[DFT (PBEsol)] monoclinic CsRbLi4I6 in C2/m, #12 (remark: doubtful: it includes the strain energy of another functional's geometry): mixing energy relative to CsLi2I3 and RbLi2I3 in the Immm structure = 1.150 meV/atom